First-principles data

formula & case & theory & remark & result \\
\hline
polar Pca2_1 Hf$_{0.5}$Zr$_{0.5}$O$_2$(111) slab between the (0001) faces of two ruthenium electrodes shorted together & abrupt monodomain MFM stack, ordered alloy of 6 cation layers, hcp Ru strained to the ferroelectric, 1/2 additional O per terminal cation at the top electrode, P taken relative to cubic fluorite and pointing away from that electrode & TASK on r2SCAN+rVV10 geometries & not checked against measurements & out-of-plane electric field in the film (negative if it opposes the polarization) -2.2 MV/cm \\
elementary step H$_2$* + Cl* → HCl* + H* on Al$_3$Sc(111) with mixed Al/Sc termination & - & optB88-vdW//rev-vdW-DF2 & not checked against measurements & reaction energy (each species adsorbed separately) 1.27 eV \\
amorphous hydrogenated silicon carbonitride (a-SiCN:H) containing 39 at.% hydrogen (Si$_{36}$N$_{22}$C$_{28}$H$_{54}$ model) & reaction Si-N + HBr → Si-Br + H-N of one molecule with one Si-N bond, one bond selected for low product energy, r = 1.79 Å, CN(attacked Si) = 4 N, CN(leaving N) = 3 Si, angles to the bond at the leaving atom 112° and 127° & r2SCAN+rVV10 & barely checked against measurements; the glass is a bond-switching model; probably about 0.2 eV too low, to judge by coupled cluster on molecules & transition-state energy (relative to the free gas and the empty glass) 3.59 eV; activation barrier (from the molecule's lowest state beside the bond) 3.97 eV \\
stack of α-In2Se3 (fourfold side down), α-In2Se3 (fourfold side down) and α-In2Se3 (fourfold side up) (bottom to top) in AbBcA BaAcB AcBbA stacking & registry given bottom first, anions in caps & HSE06-D3(BJ) on r2SCAN+rVV10 geometries & not checked against measurements & electrostatic potential step (vacuum above minus below) -1363.7 mV; out-of-plane 2D polarization (positive upward) -12.074 pC/m \\
bare W(110) slab & N atom (bonded to H and 2 C, and to W of the surface) of intact adsorbed pyrrole, θ = 0.88 nm⁻² & PBEsol ΔSCF on r2SCAN+rVV10 geometries & not checked against measurements & core-level N 1s binding-energy shift (relative to N bonded to H and 2 C in gaseous pyrrole, after adding the adsorbate-free surface's work function) -1.32 eV \\
rutile TiO$_2$ supercell (8 formula units) containing 1 oxygen vacancy and 2 Al substituting for Ti & lowest-energy config. found, (001) film strained to match RuO$_2$, s.g. Cm, ideal rutile axes a ≤ b & LDA & the same calculation in PBEsol on the r2SCAN+rVV10 structure missed its lab check & optical permittivity along a 5.75; optical permittivity along b 5.75; optical permittivity along c 6.57 \\
process e⁻ + BBr$_2$(SH) → BBr$_2$⁻ + SH (DEA, gas phase) & - & CCSD(T)//ωB97X-D3(BJ) & not checked against measurements & thermochemical threshold energy at 0 K 2.71 eV \\
isolated C⁰–Al⁰ atom pair & lowest electronic state found, classical scattering, repulsive part of the potential, Al projectile on a stationary C target, lab-frame energy & scalar-relativistic r2SCAN & not checked against measurements & nuclear stopping cross section (at 325 eV) 243 eV Å²; nuclear stopping cross section (at 974 eV) 359 eV Å²; nuclear stopping cross section (at 3246 eV) 495 eV Å²; nuclear stopping cross section (at 9739 eV) 523 eV Å² \\
SiMe4 adsorbed on bare α-quartz SiO2(0001), closed by siloxane bridges & undissociated, 0.70 molecules/nm² & RPBE-D3//r2SCAN+rVV10 & not checked against measurements & adsorption energy (negative if bound) -0.36 eV \\
Pca2_1 HfO$_2$ (101) slab in vacuum (8 cation layers) & polar along c, added Cl⁻/H⁺ ion pairs at 1 per 36 Å² cell, anion on the positive face and cation on the negative & r2SCAN+rVV10 & not checked against measurements; sensitive to the arrangement of H; the k-mesh can miss a band edge & ionisation energy (polarization's positive face) 7.34 eV; ionisation energy (polarization's negative face) 5.95 eV; electron affinity (polarization's positive face) 3.02 eV; electron affinity (polarization's negative face) 1.64 eV; calculated band gap (counting any surface states) 4.32 eV \\
single Rh atom on Te-deficient freestanding monolayer 1H-MoTe$_2$, one Te atom removed from the top surface & as adsorbed, bottom-side approach & r2SCAN+rVV10 & this method missed its lab check & height above the sheet's mid-plane -2.90 Å \\
amorphous In-Ga-Zn-O (In:Ga:Zn = 5:1:6) & O atom (bonded to 1 In and 3 Zn; 3.32 Å from the defect) at an O vacancy (charge 0; the missing O was bonded to 1 In, 1 Ga and 1 Zn; nearest metals Ga at 1.5 Å, Zn at 1.7 Å, In at 2.4 Å, Zn at 3.2 Å and In at 3.7 Å) & r2SCAN & not checked against measurements; a learned potential made the glass; with the core hole its sign may differ & initial-state O 1s binding-energy shift (relative to its element's mean in the defect-free film) -0.07 eV; initial-state O 1s binding-energy shift (relative to the same atom without the defect) -0.15 eV \\
gas-phase reaction Ti(MeCp)(NMe2)3 → Ti(MeCp)H(NMe2)2 + MeN=CH2 & - & PBE0-D3(BJ) & not checked against measurements & activation enthalpy at 298 K (one step) 211.0 kJ/mol; activation entropy at 298 K and 1 bar (one step) -25 J/(mol K) \\
O-doped zinc-blende Al$_{0.75}$Sc$_{0.25}$N with 12.5% anion substitution and compensating cation vacancies on 4.17% of cation sites & relaxed lattice parameters and positions (zero stress), one Al$_{34}$Sc$_{12}$N$_{42}$O$_6$ SQS, no configurational averaging & PBEsol & not checked against measurements & energy relative to the wurtzite phase 105.4 meV per formula unit \\
gas-phase dissociation Al(OiPr)2⁺ (rearranged) → Al(OiPr) + OiPr⁺ (rearranged) & - & ωB97M-V//ωB97X-D3(BJ) & not checked against measurements; unsure, as CCSD(T) disagrees & dissociation energy at 0 K 1.79 eV \\
gas-phase dissociation Hacnac → CH3NHC(CH2)CHC(O)CH3 + H & parent molecule: 4-methylamino-3-penten-2-one & ωB97M-V//ωB97X-D3(BJ) & not checked against measurements & bond dissociation energy at 0 K 3.87 eV \\